Simulation summary

Calculations on Co_La in hexagonal La₂O₃ (charge +1, spin 5/2, about C3v symmetry, nucleus: La with 7 O at 2.36 to 2.67 Å, 3.99 Å from the atom with the most spin, mean of 6 alike) with PBEsol on HSE06 geometries yield a net spin on the atom (in its Voronoi cell) of 0.008 electrons.
Calculations on ZnEt2 adsorbed on hydroxylated monoclinic ZrO2(001), with 7.5 bridging OH per nm² (adsorbed as the whole molecule, 0.93 per square nanometre) with RPBE-D3//r2SCAN+rVV10 (remark: not checked against measurements) yield an adsorption energy (negative if bound) of -0.93 eV.
Calculations on a single Cl adatom on monolayer 1T-HfS2 with transition-state theory on PBEsol (remark: the same calculation in r2SCAN+rVV10 missed its lab check on barriers; the prefactor is assumed, and may be tenfold off) yield a rate per path of hopping in the easiest direction (25 °C) of 2.2e+06 s⁻¹, a rate per path of hopping in the easiest direction (100 °C) of 5.4e+07 s⁻¹, a rate per path of hopping in the easiest direction (250 °C) of 2.3e+09 s⁻¹ and a rate per path of hopping in the easiest direction (400 °C) of 1.9e+10 s⁻¹.
With r2SCAN+rVV10//rev-vdW-DF2, we obtain for MoBr4 adsorbed on Mo(110) precovered with 7.1 CH3 per nm² (1.12 nm² cell) (remark: the same calculation in rev-vdW-DF2 missed its lab check on clean surfaces) an adsorption energy (negative if bound) of -1.76 eV.
Calculations on an In atom (with a share of the trapped electrons; neighbours O at 2.09, 2.10 and 2.18 Å; nearest metal In at 2.96 Å; 3.32 Å from the defect) at interstitial H (charge -1; as a hydroxyl; nearest metals Zn at 2.6 Å, Zn at 2.6 Å, In at 2.7 Å, In at 2.7 Å and Zn at 3.0 Å) in In-Zn-O in the amorphous phase (In:Zn at. ratio 1:1) with LAK ΔSCF on r2SCAN geometries (remark: not checked against measurements; a learned potential made the glass; it may ionize in a larger cell; metals trap two of the electrons, and in HSE06 such forms are almost never as stable as charge +1; includes a lasting rearrangement of the glass; without the cell's charged background, about 0.2 eV higher per unit of positive charge) yield a core-level In 3d binding-energy shift (relative to its element's mean in the defect-free film) of -0.64 eV.
With r2SCAN+rVV10//rev-vdW-DF2, we obtain for Ru(C₂H₅)Cl(CO)₃* → RuCl(CO)₃* + C₂H₅* on Al/Ru-terminated RuAl(110) (remark: this method puts whole depositions too far uphill; a ligand is bound by another atom than usual; the slab's lower magnetic state isn't used) a reaction energy (each species adsorbed separately) of -0.37 eV.
Calculations on the F interstitial at the coincidence interface between tetragonal MoSi₂(110) and N-terminated TaN(0001) (WC structure) (A = 0.71 nm² per solute, coincidence lattice of 4:9 surface meshes, azimuthal rotation 0.1°, TaN strained by 2.8% and 2.5%) with RPBE (remark: the same calculation in r2SCAN missed its lab check; an idealized interface, with no sites tried inside the TaN; the fracture surfaces are metastable) yield a Rice-Wang change in the work of separation per solute atom (negative if embrittling) (solute on the TaN fracture surface) of -3.33 eV.
Calculations on an F atom (bonded to 5 Mg of the surface) of reacted hexafluorobutadiene (split into C4F5 (on Mg and O) and F (on Mg)) on bare MgO(100) (coverage 0.71 per nm²) with PBEsol ΔSCF on r2SCAN+rVV10 geometries (remark: not checked against measurements; other products may be lower) yield a core-level F 1s binding-energy shift (relative to F bonded to C in gaseous C4F6, F-C 1.31 Å) of -4.51 eV.